Computed values

According to DFT-PBE, monoclinic Mo3ReSb2S4 (Pm, #6) has a mean atomic volume of 19 Å3/atom. At the DFT-PBEsol level, the hexagonal CuTi (11-20) surface (P-6m2, #187) (t_film = 6.8 Å) (remark: doubtful: it includes the strain energy of another functional's geometry) shows a surface energy per unit area of 1.9 J/m2.